Simulation summary

cubic copper disulfide (#205), P_S center, 1 out of 16; PBE (remark: doubtful: it includes the strain energy of another functional's geometry); substitution energy: 0.16 eV
rhombohedral ZnSiCS (#160), As_C center, 1 out of 7; PBE; substitution energy: -1.39 eV
Sc3In2N5 (Immm), Sn substituting for Sc (site 1 of 2), 1 in 9; SevenNet-0 (machine-learned potential); substitution energy: 5.42 eV
hexagonal Hf2Ta3NbN6 (#187), Sb_Nb center, 1 out of 4; PBEsol; substitution energy: 6.67 eV